Calculated properties

| Compound | System | Method | Remark | Switching barrier from the polar form [meV per 5-atom cell] | Switching barrier back from the reversed form [meV per 5-atom cell] |
|---|---|---|---|---|---|
| 1L In2SSe2 (α-In2Se3 prototype, bottom→top S-In-Se-In-Se) | coherent polarization reversal at fixed lattice, polar form having its fourfold metal below | r2SCAN+rVV10 | not checked against measurements | 31.81 | 25.05 |